| Crystal | Space group | Theory | Result |
|---|---|---|---|
| C15H11NOS2 | P-1 | r2SCAN+rVV10 | elastic constant (C11) 17.0 GPa; elastic constant (C12) 6.0 GPa; elastic constant (C13) 7.7 GPa; elastic constant (C22) 26.5 GPa; elastic constant (C23) 9.7 GPa; elastic constant (C33) 13.2 GPa |
| YIn7 | Fm-3m | r2SCAN | mean Bader basin volume (Y) 18.0 Å³; mean Bader basin volume (In) 26.8 Å³ |
| PtAu | Cmmm | r2SCAN | formation energy 0.04 eV/atom |
| NaFe3Al6Si6O21(BO3)3F | R3m | r2SCAN+U | electrons per atom (filled shells, B 2p) 1.0; band centre from the valence band top (filled shells, B 2p) -5.10 eV; electrons per atom (filled shells, O 2p) 5.1; band centre from the valence band top (filled shells, O 2p) -3.24 eV; electrons per atom (filled shells, F 2p) 5.7; band centre from the valence band top (filled shells, F 2p) -3.95 eV |
| BaAuIn4 | Cmcm | r2SCAN | field gradient Vzz (Ba) 5.75 ×10²¹ V/m²; field gradient's asymmetry (Ba) 0.25; quadrupole coupling size (Ba) 32.8 MHz; highest NQR line (Ba) 16.6 MHz |
| Ba6PdPtAg2 | P21/c | r2SCAN | mean Bader charge (Ba) 1.05 e; mean Bader charge (Pd) -1.61 e; mean Bader charge (Pt) -1.78 e; mean Bader charge (Ag) -1.45 e |
| CsBe2PH2 | Cmcm | r2SCAN | distance to the next valence band 0.14 eV |
| dibarium trisilicate | P21 | r2SCAN | mean Bader basin volume (Ba) 25.6 Å³; mean Bader basin volume (Si) 2.8 Å³; mean Bader basin volume (O) 17.9 Å³ |
| La4Rh2Ir | Fdd2 | r2SCAN | resistivity times mean free path along worst axis 47.1 ×10⁻¹⁶ Ω m² |
| Na3AgU2S6 | C2/m | r2SCAN | electrons per atom (filled shells, Ag 4d) 9.9; band centre from the Fermi level (filled shells, Ag 4d) -3.84 eV; electrons per atom (filled shells, U 6d) 2.4; electrons per atom (filled shells, U 5f) 2.9; band centre from the Fermi level (filled shells, U 5f) -1.21 eV; electrons per atom (filled shells, S 3p) 4.7 |
| NiPdTe3 | Cmc21 | r2SCAN | absorption of a small sphere in water (400 to 700 nm) 21 μm²/μm³; absorption of a small sphere in water (700 to 1350 nm) 4.9 μm²/μm³ |
| Sc5As4P | I4/m | r2SCAN | shear modulus 62.3 GPa; Young's modulus 153 GPa; Poisson ratio 0.23; density 4.57 g/cm³; hydrostatic bulk modulus 93.9 GPa; universal anisotropy index 0.36 |
| Ti6NiIn2 | P-62m | r2SCAN | volume 17.7 Å³/atom |
| CuFeAu2O6 | C2/c | r2SCAN+U | electron effective mass 3.90 m_e |
| Ba8AgO2 | C2/c | r2SCAN+rVV10 | nearest neighbours (Ba–O) 2.46 Å; nearest neighbours (Ba–Ag) 3.33 Å |
| C8H6BrCl3O | P-1 | r2SCAN+rVV10 | elastic constant (C24) -2.7 GPa; elastic constant (C25) 0.1 GPa; elastic constant (C26) -1.0 GPa; elastic constant (C34) 2.2 GPa; elastic constant (C35) -0.8 GPa; elastic constant (C36) -1.3 GPa |
| ScMnCu4In2 | P4/mmm | r2SCAN | width of hyperbolic range 0.00 eV; mean interband ε2 from 800 to 2500 nm 28 |
| Sr4Ca5Mg2 | P2/m | r2SCAN | nearest neighbours (Mg–Mg) 3.47 Å; nearest neighbours (Sr–Mg) 3.61 Å; nearest neighbours (Ca–Mg) 3.62 Å; nearest neighbours (Ca–Ca) 3.72 Å |
| Li2TeCl6 | P-31m | r2SCAN+rVV10 shifted to the HSE06 gap | onset of direct absorption at 1 per μm 3.46 eV; theoretical onset above band gap 0.03 eV; onset of direct absorption at 10 per μm 3.70 eV; direct absorption at 589 nm 0.00 per μm; efficiency of an ideal solar cell 0.5 μm thick by direct absorption 1.4 % |
| Ba3Mg3In8 | Immm | r2SCAN | nearest neighbours (In–In) 2.99 Å; nearest neighbours (Mg–In) 3.02 Å; nearest neighbours (Ba–In) 3.58 Å |
| TlPaGeO5 | C2/c | r2SCAN | volume 16.8 Å³/atom |
| CuZnS2 | R3m | r2SCAN | elastic constant (C11) 133 GPa; elastic constant (C12) 63.6 GPa; elastic constant (C13) 54.4 GPa; elastic constant (C33) 138 GPa; elastic constant (C44) 23.1 GPa; elastic constant (C14) -11.1 GPa |
| Ag5Pb2O6 | P-31m | r2SCAN | absorption of a small sphere in water (400 to 700 nm) 9.7 μm²/μm³; absorption of a small sphere in water (700 to 1350 nm) 2.6 μm²/μm³ |
| FePtP | P4/nmm | r2SCAN | plasma frequency 2.22 eV; rms Fermi velocity 2.44 ×10⁵ m/s; resistivity times mean free path 27.4 ×10⁻¹⁶ Ω m²; lowest plasma frequency 1.20 eV; highest plasma frequency 2.58 eV; resistivity times mean free path along best axis 20.6 ×10⁻¹⁶ Ω m² |